formula & symmetry & method & result \\
\hline
Cs$_{2}$KIrO$_{6}$ & Fm$\bar{3}$m, #225 & PBEsol & lattice constant a 8.934 Å; density 5.525 g/cm³; mean distance to the nearest neighbour 2.195 Å \\
Lu$_{3}$TlC & Pm$\bar{3}$m, #221 & PBEsol & formation energy -0.57 eV/atom \\